formula, symmetry, functional, result
Cu12GeSi3, No. 123, r2SCAN, mean Bader atomic volume of copper 11.2 Å^3; mean Bader atomic volume of germanium 14.8 Å^3; mean Bader atomic volume of silicon 13.4 Å^3
PdNi14Fe, No. 38, r2SCAN, mean Bader atomic volume of iron 10.0 Å^3; mean Bader atomic volume of nickel 10.8 Å^3; mean Bader atomic volume of palladium 14.3 Å^3
CaRuRhP2, I-4m2, r2SCAN, mean Bader atomic volume of calcium 12.3 Å^3; mean Bader atomic volume of ruthenium 16.7 Å^3; mean Bader atomic volume of rhodium 16.8 Å^3; mean Bader atomic volume of phosphorus 16.6 Å^3
Y6GeP2S3, No. 12, r2SCAN, mean Bader atomic volume of yttrium 15.3 Å^3; mean Bader atomic volume of germanium 32.4 Å^3; mean Bader atomic volume of phosphorus 30.3 Å^3; mean Bader atomic volume of sulfur 28.6 Å^3
ScHf3Si4, Pm, r2SCAN, mean Bader atomic volume of scandium 10.9 Å^3; mean Bader atomic volume of hafnium 15.0 Å^3; mean Bader atomic volume of silicon 20.3 Å^3
V2NiPt6, Fmmm, r2SCAN, mean Bader atomic volume of vanadium 8.8 Å^3; mean Bader atomic volume of nickel 10.3 Å^3; mean Bader atomic volume of platinum 16.8 Å^3
K2RbCs3H6, No. 12, r2SCAN+rVV10, mean Bader atomic volume of cesium 40.7 Å^3; mean Bader atomic volume of rubidium 31.2 Å^3; mean Bader atomic volume of potassium 24.8 Å^3; mean Bader atomic volume of hydrogen 20.3 Å^3
TiRbF4, No. 63, r2SCAN+U, mean Bader atomic volume of rubidium 25.6 Å^3; mean Bader atomic volume of titanium 8.1 Å^3; mean Bader atomic volume of fluorine 16.1 Å^3
V2O5P, No. 141, r2SCAN+U, mean Bader atomic volume of vanadium 9.0 Å^3; mean Bader atomic volume of phosphorus 2.7 Å^3; mean Bader atomic volume of oxygen 13.9 Å^3
ZnCu4Ni7, No. 2, r2SCAN, mean Bader atomic volume of nickel 11.1 Å^3; mean Bader atomic volume of copper 10.8 Å^3; mean Bader atomic volume of zinc 10.5 Å^3
CoCu, P-3m1, r2SCAN, mean Bader atomic volume of cobalt 11.0 Å^3; mean Bader atomic volume of copper 11.2 Å^3
RhNb6C4, No. 63, r2SCAN, mean Bader atomic volume of niobium 12.5 Å^3; mean Bader atomic volume of rhodium 21.3 Å^3; mean Bader atomic volume of carbon 11.7 Å^3